{"compound": "SnS (tin monosulfide)", "space_group": "No. 62", "system": "(010) slab, 4.0 Å thick layer", "method": "r²SCAN", "E_vac − E_VBM [eV]": 5.3, "experimental value": "SnS (Pnma): ionisation energy = 4.71 eV (single crystal, 300 K, XPS)"}